Calculated properties

We ran HSE06 on a (110) surface slab of MgRu$_2$Al$_3$ (about 9 Å thick (on the ordered crystal's own axes), with In for the outermost Al) (remark: doubtful) and found that its density of states within about 0.2 eV of the Fermi level is 0.321 states/eV per atom.
We ran r2SCAN on the tetragonal Sr$_4$Zn(101) surface (No. 87) (11.2 Å film) and found that its density of states within about 0.2 eV of the Fermi level is 1.200 states/eV per atom.